Simulation summary

clean W(110) surface, reaction Mo(NtBu)2(NMe2)2 → Mo(NtBu)2(NMe2)* + NMe2* (Mo(NtBu)2(NMe2)2 = bis(tert-butylimido)bis(dimethylamido)molybdenum) at a full inhibitor layer of pyridine (bound by pyridine → C5H4N* + ½ H2; 4.7 per nm²), less one molecule per cell,, in-plane cell area 1.48 nm² by rev-vdW-DF2//r2SCAN+rVV10 (remark: not checked against measurements; from a constrained structure, not a true saddle) => ETS relative to the separated reactants 2.21 eV, barrier height measured from the adsorbed state 3.23 eV, ETS(inhibited) − ETS(uninhibited), each at its best site 6.96 eV
oxidative addition Co(CO)3(g) + CH3CH2I(g) → Co(C2H5)I(CO)3(g) by PW6B95-D3(BJ)//ωB97X-D3(BJ) (remark: the same calculation in ωB97M-V missed its lab check on transition metals' reaction enthalpies; the path may end in a higher isomer of the product) => ΔrH(298 K) -79.8 kJ/mol
clean Mo(110) surface, reaction Ru(EtCp)2 → Ru(EtCp)* + EtCp* (Ru(EtCp)2 = bis(ethylcyclopentadienyl)ruthenium) at a full inhibitor layer of butylphosphonic acid (bound by BuPO3H2 → PC4H10O3* + ½ H2; 5.9 per nm²), 1.54 nm² surface unit cell, gas-phase pressure of 10 Pa by transition-state theory on optB88-vdW//r2SCAN+rVV10 (remark: not checked against measurements; a structure isn't fully relaxed; a surface atom is drawn up, over an unknown barrier; from a constrained structure, not a true saddle; its electronic state is in doubt; the final products' energy is unknown; with estimated vibrations) => log₁₀ of the net reaction rate per surface site (s⁻¹) at 150 °C, side reactions ignored -101.2, log₁₀ of the net reaction rate per surface site (s⁻¹) at 250 °C, side reactions ignored -82.1, log₁₀ of the net reaction rate per surface site (s⁻¹) at 350 °C, side reactions ignored -69.2
InGaZnO4 in a low-density amorphous state at 5.53 g/cm³, O atom (bonded to 1 In, 1 Ga and 1 Zn; 3.84 Å from the defect) at interstitial H (charge -1; as H on metal; nearest metals Zn at 1.7 Å, In at 1.9 Å, Zn at 3.0 Å, Ga at 3.3 Å and Ga at 3.5 Å) by r2SCAN (remark: such values missed their lab check; a learned potential made the glass; usually not the lowest form at this charge) => ¹⁷O quadrupole coupling C_Q (eQV_zz/h) 4.78 MHz, electric field gradient asymmetry parameter 0.74
Si(100)-2×1:H, with a single H on every dimer atom, reaction Si-H* + Ru(EtCp)(dmpd) → Si-Ru(dmpd)* + EtCpH (with further changes of bonds; Ru(EtCp)(dmpd) = (2,4-dimethylpentadienyl)(ethylcyclopentadienyl)ruthenium), 1.18 nm² surface unit cell, gas-phase pressure of 10 Pa by transition-state theory on optB88-vdW//r2SCAN+rVV10 (remark: r2SCAN+rVV10 missed its lab check on sticking probabilities; a lower path may exist; crowded by its periodic images; other bonds change too; the saddle covers only part of the step; with estimated vibrations) => log₁₀ of the net reaction rate per surface site (s⁻¹) at 150 °C, side reactions ignored -9.2, log₁₀ of the net reaction rate per surface site (s⁻¹) at 250 °C, side reactions ignored -7.6, log₁₀ of the net reaction rate per surface site (s⁻¹) at 350 °C, side reactions ignored -6.4, log₁₀ of the net reaction rate per surface site (s⁻¹) at 450 °C, side reactions ignored -5.6
gas-phase dissociative electron attachment e⁻ + CrO2Me2 → CrO2Me + CH3⁻ by B2GP-PLYP-D3(BJ)//ωB97X-D3(BJ) (remark: not checked against measurements; the double hybrid and the other functionals disagree; spin-contaminated) => thermochemical threshold at 0 K 4.55 eV
hexafluorobutadiene adsorbed on a free sheet of graphene, coverage 0.77 per nm², intact by RPBE-D3//r2SCAN+rVV10 (remark: not checked against measurements) => adsorption energy, negative when adsorption is favourable -0.29 eV
H/Ge(100)-(2×1) with H-Ge-Ge-H dimers, etch step (*Ge)GeF3 + H2O(g) → *GeH + GeF3(OH)(g) (H2O breaking the last Ge-Ge back bond; once the site has reacted with 2 HF), A_cell = 1.28 nm² by rev-vdW-DF2//r2SCAN+rVV10 (remark: r2SCAN+rVV10 missed its lab check on barriers; may include the relief of strain in an etched pit) => ΔE‡_rev (adsorbed products → TS) 1.52 eV